Calculated properties

When an ordered monolayer of the amine C4H11N (R-NH2 → RNH2*, R = butyl) on bare Ni(111) (3.85 molecules per nm², 1 per cell) is calculated with rev-vdW-DF2 (remark: not checked against measurements; uncertain by about 0.2 μB), the change in spin moment of the ferromagnetic slab upon adsorption is -0.2 μB per molecule.